Simulation summary

Compound & Case & Functional & Remark & Molecular adsorption energy (negative if bound) [eV] \\
\hline
a-SiO2 (4.1 OH/nm²) & tricarbonyl(1,3-cyclohexadiene)ruthenium adsorbed on a full inhibitor layer of bis(dimethylamino)dimethylsilane (bound by SiMe2(NMe2)2 + H* → SiC4H12N* + C2H7N; 2.1 per nm²), less one molecule per cell,, 1.45 nm² cell & rev-vdW-DF2//r2SCAN+rVV10 & not checked against measurements; one patch of a glass that a learned potential made; the reference layer relaxed to a lower form; the slab has a lower form & -0.63 \\
a-Si3N4 slab terminated by NH2 (4.3 nm⁻²) and NH (4.3 nm⁻²) & trichloro(propyl)silane adsorbed, 1.16 nm² cell & r2SCAN+rVV10 & not checked against measurements; one patch of a glass that a learned potential made; the slab has a lower form & -0.68 \\
clean (110) surface of tungsten & FC6H4NH2 adsorbed, 1.13 nm² cell & RPBE//r2SCAN+rVV10 & not checked against measurements & -1.17 \\